[GGA-PBEsol] intermetallic SrMg2Zn2In2 in R-3m: density of states within about 0.2 eV of the Fermi level = 0.306 states/eV per atom, shear modulus (Hill average) = 31.86 GPa, Young's modulus (Hill average) = 77.00 GPa, elastic constant C11 = 104.9 GPa, elastic constant C12 = 31.95 GPa, elastic constant C13 = 16.32 GPa
[r²SCAN] (0 0 1)-oriented intermetallic Au6Ag2In surface in C2/m, film 8.2 angstroms in thickness: density of states within about 0.2 eV of the Fermi level = 0.312 states/eV per atom